Q: What does PET-OMat-S (machine-learned potential) give for ZnHgSeTe (R3m)?
A: The formation energy from the elements is -0.3 eV per atom.

Task: estimate the PBE result for InBSbAs (P3m1).
Answer: formation energy from the elements 0.2 eV per atom

Task: estimate the MS2 result for InScAl4N6 (P3m1) (remark: doubtful: it includes the strain energy of another functional's geometry).
Answer: formation energy from the elements -1.2 eV per atom

Task: estimate the revTPSS result for InB4Sb5 (R3m) (remark: doubtful: it includes the strain energy of another functional's geometry).
Answer: formation energy from the elements 0.4 eV per atom

Task: estimate the PET-OMat-S (machine-learned potential) result for BiGaSe2Te (R3m) (remark: doubtful: it includes the strain energy of another functional's geometry).
Answer: formation energy from the elements -0.3 eV per atom

Q: What does PBE give for Pb3Si3N8 (R3) (remark: doubtful: it includes the strain energy of another functional's geometry)?
A: The formation energy from the elements is 0.3 eV per atom.

Task: estimate the PBEsol result for RuNi2Al6 (P-3m1).
Answer: formation energy from the elements -0.4 eV per atom

Task: estimate the vdW-DF result for ordered In0.5Al0.5N (P3m1) (remark: doubtful: it includes the strain energy of another functional's geometry).
Answer: formation energy from the elements -0.7 eV per atom

Q: What does PBE give for CuGaS2 (R3m)?
A: The formation energy from the elements is -0.4 eV per atom.

Task: estimate the PBE result for Sr2TiRuS6 (I4/m).
Answer: formation energy from the elements -1.2 eV per atom

Q: What does revTPSS give for In7AlP7As (Pm) (remark: doubtful: it includes the strain energy of another functional's geometry)?
A: The formation energy from the elements is -0.2 eV per atom.

Q: What does PBE give for Fe4Pd2PtNi (C2/m)?
A: The formation energy from the elements is -0.1 eV per atom.

Q: What does PET-OMAD-S (machine-learned potential) give for ZrTaC2 (R3m)?
A: The formation energy from the elements is -0.2 eV per atom.

Task: estimate the PBEsol result for PbWO5 (Pm).
Answer: formation energy from the elements -1.5 eV per atom

Q: What does PBEsol give for Pb2CGe (P-4m2)?
A: The formation energy from the elements is 1.0 eV per atom.

Q: What does r2SCAN give for In4PAsSb2 (Ama2) (remark: doubtful: it includes the strain energy of another functional's geometry)?
A: The formation energy from the elements is -0.3 eV per atom.